DFT results

Formula & Case & Functional & Remark & Shortest distance across the site, Si-Si (charge state +2) [Å] \\
\hline
normal Si–Si bond in the vicinity of the Si$_{0.75}$Ge$_{0.25}$(001)/SiO$_{2}$ interface (Si$_{0.75}$Ge$_{0.25}$ at the in-plane lattice constant of Si) & at a depth of 1.6 Å in the Si$_{0.75}$Ge$_{0.25}$ from interface 1, with 1 O + 3 Si as nearest neighbors & HSE & one site in one model & 3.20 \\